Simulation summary

MoSi5Ge6 in P3m1
functional: GFN1-xTB (tight binding)
volume: 23.3 Å³ per atom

FrCsRhF5 in Pmmm
functional: LDA
remark: doubtful: it includes the strain energy of another functional's geometry
formation energy: -2.38 eV per atom

InGa2AlO6 in P1
functional: PBEsol
bulk modulus: 182 GPa

CsKNa2Te2 in P4mm
functional: r2SCAN
mean electronic relative permittivity: 3.910
long-wavelength refractive index (mean over directions): 1.977
birefringence (extraordinary less ordinary index): -0.020

ZrHf2SSe5 in P3m1, at the lattice parameters of ZrPt2SSe5
functional: HISS
calculated band gap: 0.58 eV

Au2Cu2InSn in I4mm
functional: r2SCAN
formation energy: -0.11 eV per atom

In5N4P in R3m, at 20 GPa
functional: r2SCAN-L
density of states within about 0.2 eV of the Fermi level: 0.061 states/eV per atom

Ba2Au in Amm2
functional: PBEsol
Poisson's ratio (Hill average): 0.303
longitudinal speed of sound in a polycrystal: 2.418 km/s
transverse speed of sound in a polycrystal: 1.285 km/s
elastic Debye temperature: 123.1 K

V8Au in I4/mmm, ε_biax = -2% in the (001) plane
functional: r2SCAN+SOC
calculated band gap: 0.00 eV

Ba2MnTeO6 in Fm-3m, ε_biax = +0.75% in the (001) plane
functional: PBEsol
remark: not the ground state; without LO-TO splitting
highest zone-center phonon: 563 cm⁻¹

AgBiSTe in R3m, at the lattice parameters of NaBiSTe
functional: r2SCAN
remark: without LO-TO splitting
highest zone-center phonon: 159 cm⁻¹

Cu3PS4 in Pmn21
functional: r2SCAN+D3(BJ)
static dielectric constant: 9.8

CaMg5As4 in P-3m1, -4.5% (10-10) biaxial strain, out-of-plane dimension fixed
functional: HSE12
calculated band gap: 1.62 eV

Ti3C2N in I4/mmm
functional: SevenNet-l3i5 (machine-learned potential)
formation energy: -1.22 eV per atom

PbTiO3 in P21/m, +3% biaxial strain in the (100) plane, other dimensions held
functional: r2SCAN-L
energy relative to the unstrained cell: 9.163 meV/atom
mean in-plane stress, positive in tension: 3.548 GPa

SrRu2Si2 in I4/mmm
functional: HSE06
elastic constant C33: 74.43 GPa
elastic constant C44: 58.14 GPa
Poisson's ratio (Hill average): 0.151
longitudinal speed of sound in a polycrystal: 5.236 km/s
transverse speed of sound in a polycrystal: 3.357 km/s
elastic Debye temperature: 416.8 K

Rb2CaBr2I2 in I4/mmm
functional: PBEsol
elastic constant C44: 3.21 GPa
highest zone-centre vibration of the computed cell: 228.1 cm⁻¹
Poisson's ratio (Hill average): 0.308
longitudinal speed of sound in a polycrystal: 2.562 km/s
transverse speed of sound in a polycrystal: 1.349 km/s
elastic Debye temperature: 130.5 K

CaS3 in Aea2, ε_biax = -0.75% in the (001) plane
functional: PBEsol
lowest optical phonon at the zone centre (negative if imaginary): -38.42 cm⁻¹

Ti2MoAlN2 in Imm2, at 8 GPa
functional: r2SCAN
longest distance from Ti to its first shell of neighbours: 2.063 Å
change in volume: -3.926 %

ZrNb2TaS8 in P3m1
functional: r2SCAN
remark: doubtful: the cells may be in different spin or electronic states, so their differences needn't come from the stated change
density of states within about 0.4 eV of the Fermi level: 0.533 states/eV per atom

AlGa4Sb2As3 in Cm
functional: PET-OMAD-S (machine-learned potential)
bulk modulus: 57 GPa

SrPd2SiP in I4mm
functional: HSE12
volume: 17.8 Å³ per atom

HfTaW4 in Cmmm, at the lattice parameters of TiTaW4
functional: optB88-vdW
density of states within about 0.2 eV of the Fermi level: 0.569 states/eV per atom

TiCo3Ga4 in P4/mmm
functional: r2SCAN
volume: 12.5 Å³ per atom

AuAl4Si in P4/mmm
functional: r2SCAN
remark: doubtful; without LO-TO splitting
highest zone-center phonon: 399 cm⁻¹

Zn2InAl2 in I4/mmm
functional: HSE06
formation energy: 0.08 eV per atom

V6NiPt in Pm-3
functional: PBEsol
Poisson's ratio (Hill average): 0.298
longitudinal speed of sound in a polycrystal: 6.409 km/s
transverse speed of sound in a polycrystal: 3.439 km/s
elastic Debye temperature: 487.8 K

MnAlSi in I4mm
functional: PBEsol
remark: doubtful
electron effective mass: 0.98 electron masses

MnCo2Ga3 in P4/mmm, ε_biax = -1.2% in the (110) plane
functional: PBEsol
remark: without LO-TO splitting
highest zone-center phonon: 272 cm⁻¹

TlInS2 in R3m
functional: PBEsol
remark: doubtful
electron effective mass: 0.25 electron masses

Zn3PdAg in C2/c, at 5 GPa
functional: r2SCAN
lattice constant a: 4.580 Å
lattice constant b: 13.86 Å
lattice constant c: 4.683 Å
density: 9.637 g/cm³
mean distance to the nearest neighbour: 2.623 Å
shortest distance from Zn to its first shell of neighbours: 2.595 Å

LiTiNO in Pmmn
functional: TPSSh
calculated smallest direct gap: 1.896 eV